crystal	symmetry	theory	remark	computed energy band gap [eV]
Dy$_{3}$Se$_{2}$	#166	r2SCAN+rVV10	4f levels left out	0.00